Computed values

Q: What does one-shot HSE06 on r2SCAN+rVV10 orbitals and geometries give for a nonpolar o-phase (Pbcn) ZrO2 (100) film with 6 layers of metal ions and vacuum on both sides (indexed on a 5.0 × 5.6 × 5.2 Å cell, with 1 HF taken up on each face per 29 Å² cell) (remark: not checked against measurements; the Pbcn crystal isn't quite a minimum; sensitive to the arrangement of H; the k-mesh can miss a band edge)?
A: The electron affinity (from the bulk band edge, mean of both faces) is 2.88 eV.

Q: What does r2SCAN+rVV10 give for a nonpolar o-phase (Pbcn) Hf0.5Zr0.5O2 (111) film with 5 layers of metal ions and vacuum on both sides (indexed on a 4.9 × 5.7 × 5.2 Å cell, Hf and Zr in alternate planes, at -1.5% biaxial strain, bare) (remark: not checked against measurements; it may have no barrier to the lower form; only metastable; the k-mesh can miss a band edge)?
A: The electron affinity (from the bulk band edge, polarization's positive face) is 2.44 eV and the electron affinity (from the bulk band edge, polarization's negative face) is 2.33 eV.